DFT results

Compound, System, Method, Remark, Result
hydroxylated (101) face of α-cristobalite SiO₂ with 4.9 OH nm⁻² present as single silanols, "band of the antisymmetric Si-Cl stretch of Cl bonded to Si (mixed with the skeletal bend at Si bonded to three Cl and O; 3 modes per cell) at the reacting site after the step Hf-O-H* + SiCl4 → Hf-O-SiCl3* + HCl (earlier: HfCl4 binds at O-H and loses Cl as HCl, then H2O replaces the grafted group's Cl with OH, releasing HCl (three times)), 1.6 nm² surface cell", PBEsol, "not checked against measurements; another conformer than in r2SCAN+rVV10; a dipole slope is far from the other methods'; the product may have lower forms; rough, from few k-points", per-cell infrared absorption intensity summed over x and y in the surface plane 540 km/mol
2×1-reconstructed (100) face of germanium with each row consisting of identically oriented SH–Ge–Ge–H dimers, "band of the Ge-S stretch of S bonded to Ge and Mo (one mode per cell) at the reacting site after the step S-H* + MoO2Cl2 → S-MoO2Cl* + HCl, 1.3 nm² surface cell", rev-vdW-DF2, not checked against measurements; the product may have lower forms, per-cell infrared absorption intensity for light polarized normal to the surface 2.7 km/mol
clean GaN(101̄0) slab, "band of the antisymmetric Si-C stretch of CH3 bonded to Si (mixed with the rock of CH3 bonded to Si; the lower in wavenumber of 2 such; one mode per cell) at the reacting site after the step SiMe3(NMe2) → SiMe3* + NMe2*, 1.0 nm² surface cell", rev-vdW-DF2, not checked against measurements; the product may have lower forms, per-cell infrared absorption intensity for light polarized normal to the surface 0.1 km/mol
"monoclinic HfO₂(001) surface after amination, with 3.8 bridging NH₂ per nm² and 3.8 bridging OH per nm²", "band of the Mo-N stretch of NH bonded to two Hf and Mo (mixed with the skeletal bend at Hf bonded to N and five O; one mode per cell) at the reacting site after the step N-H* + MoO2Cl2 → N-MoO2Cl* + HCl, 1.1 nm² surface cell", PBEsol, not checked against measurements; the product may have lower forms, per-cell infrared absorption intensity for light polarized normal to the surface 37 km/mol
"hydroxylated hexagonal La2O3(0001), with 10.0 OH per nm²", "band of the antisymmetric La-O stretch of OH bonded to three La (mixed with the bend of OH bonded to three La; 4 modes per cell), 1.2 nm² cell", PBEsol, "not checked against measurements; one of several forms of this termination; less sure, as it couples to atoms that were held", per-cell infrared absorption intensity for light polarized normal to the surface 11 km/mol
(1̄11)-oriented monoclinic ZrO₂ with a bare surface, "band of the umbrella of CH3 bonded to Si (3 modes per cell) at the reacting site after the step SiMe3(NMe2) → SiMe3* + NMe2*, 1.3 nm² surface cell", PBEsol, not checked against measurements; the product may have lower forms, per-cell infrared absorption intensity for light polarized normal to the surface 16 km/mol
β-Si₃N₄(0001) with NH₂ and NH coverages of 6.0 and 6.0 nm⁻², "band of the antisymmetric N-H stretch of NH2 bonded to Si (one mode per cell) at the reacting site before the step N-H* + N-Hf(NH2)3* → (N)2Hf(NH2)2* + NH3 (earlier: HfCl4 binds at N-H and loses Cl as HCl, then NH3 replaces the grafted group's Cl with NH2, releasing HCl (three times)), 1.5 nm² surface cell", PBEsol, "not checked against measurements; rough, from few k-points", per-cell infrared absorption intensity summed over x and y in the surface plane 33 km/mol
bare Ru(0001), "band of the in-plane vibration of H bonded to three Ru (the higher in wavenumber of 2 such; one mode per cell) at the reacting site before the step C5H5* + H* → CpH (earlier: CpH dissociates at a bond to H), 1.0 nm² cell", r2SCAN+rVV10, not checked against measurements, per-cell infrared absorption intensity for light polarized normal to the surface 0.5 km/mol